{"formula": "CdHgTe2", "sg": "P3m1", "xc": "PET-OMat-S (machine-learned potential)", "volume [Å^3/atom]": 36.7}
{"formula": "AgCuO4", "sg": "Amm2", "xc": "PBEsol", "volume [Å^3/atom]": 10.4}